DFT results

compound & space group & theory & average U Bader charge [e] & average Si Bader charge [e] & average Se Bader charge [e] \\
\hline
USiSe & I4/mmm & r²SCAN & 1.66 & -0.61 & -1.05 \\